First-principles data

Sc4AlN5 [R-3m] / DFT (PBE) / volume: 10.9 Å³ per atom
PtAu [P-6m2] / DFT (PBEsol) / density of states within about 0.2 eV of the Fermi level: 0.518 states/eV per atom / mean Fermi velocity: 7.126 10⁵ m/s
CuPt-ordered InGaAs2 [R3m] / MACE-MPA-0 (machine-learned potential) / volume: 26.8 Å³ per atom
Al2 As1 P1 [P-4m2] / B3PW91 / theoretical band gap: 2.55 eV
Ba2 O6 Ti1 Zr1 [P4/mmm], [110] axis strained by +1.6%, remaining dimensions unchanged / r2SCAN meta-GGA / energy relative to the unstrained cell: 3.036 meV/atom / uniaxial stress, positive in tension: 4.762 GPa
Ag1 Cu4 Ni1 Sn2 [R3m] / DFT (PBEsol) / volume: 14.4 Å³ per atom
La1 O3 Sc1 [P3m1], under an applied pressure of 4 GPa / mBJ (remark: doubtful) / hole mass (harmonic mean over directions): 2.432 m_e
As1 In3 P2 [P3m1] / DFT-LDA / formation energy: -0.22 eV per atom
Hg1 Mn1 O4 Pb2 [P4/mmm] / RPBE (remark: doubtful: the gap is so narrow that the bands may be inverted) / hole mass (harmonic mean over directions): 0.883 m_e
Cu4InGa3O8 [P-3m1] / SevenNet-l3i5 (machine-learned potential) (remark: without LO-TO splitting) / highest zone-center phonon frequency: 700 cm⁻¹
Ba1 Ca1 O6 Ti2 [Pm] / SevenNet-l3i5 (machine-learned potential) (remark: doubtful) / volume: 12.7 Å³ per atom
Li2FeTe2 [P-4m2] / DFT-LDA (remark: not the ground state) / net magnetic moment: 0.80 μB per atom
Cd4 Se1 Te5 Zn2 [Pmm2], +0.8% (010) biaxial strain / DFT (PBEsol) / volume: 31.3 Å³ per atom
Br5 Cs3 Na2 [I4/mmm] / DFT (PBEsol) (remark: doubtful) / hole mass (harmonic mean over directions): 1.652 m_e
Cd2 Mg5 O7 [I4/mmm], -1.5% (001) biaxial strain / DFT (PBE) / strain normal to the (001) plane: 1.408 %
Ba1 Ca1 O6 Ru2 [P4/mmm] / DFT (PBEsol) / formation energy: -1.83 eV per atom